The (100) surface plane of BeB9O13(OH)3 (No. 1) was studied in r2SCAN meta-GGA, where its surface energy equals 0.21 J/m2.
Within r2SCAN+rVV10, La2FeRhTe6 (No. 31) is found to have a largest atomic moment of 3.14 μB, a magnetisation of 0.14 T, a size of the spin polarisation at Fermi level of 60 % and a lead of parallel spins over the best other order of 12 meV per magnetic atom.
ScVN2 (I41/amd) was studied in DFT (PBEsol), where its density equals 5.32 g/cm³, its energy above competing phases equals 157 meV/atom and its states at Fermi level equals 0.54 per eV per atom.
R-MnO2 was studied in r2SCAN+U, where its density equals 4.83 g/cm³. Measurements on it find a density of 4.83 g/cm³ (ramsdellite, measured specific gravity).
Within r2SCAN meta-GGA, CaTiC (No. 129) is found to have a largest atomic moment of 0.09 μB, a magnetisation of 0.01 T and a size of the spin polarisation at Fermi level of 22 %.
Within r2SCAN meta-GGA, LaVAl2 (No. 12) is found to have a density of 4.86 g/cm³, an energy above competing phases of 120 meV/atom, a cohesive energy of 4.27 eV/atom and a states at Fermi level of 0.56 per eV per atom.
BiSb (No. 12) was studied in r2SCAN+rVV10, where its magnetic moment equals 0.00 μB/atom.
Within r2SCAN+rVV10, Cu4CrSe5 (No. 164) is found to have a formation energy of -0.31 eV/atom.